Calculated properties

* adsorbate-free Ir (111) facet, surface Ir atom (bonded to H and 9 Ir, and to Si of the adsorbate; 0.2 Å above the adsorbate-free surface's top heavy atom) beside reacted SiH2I2 (split into SiH (on Ir), H (on Ir) and 2 × I (on Ir)), surface coverage 0.98 nm⁻²: RPBE ΔSCF on r²SCAN+rVV10 geometries (remark: its lab check passed, but had no case like this; other products may be lower) Ir 4f7/2 core-electron binding energy (CEBE) from E_F on a scale anchored to one measured line 60.74 eV, ΔE_B(Ir 4f7/2) relative to the substrate line -0.07 eV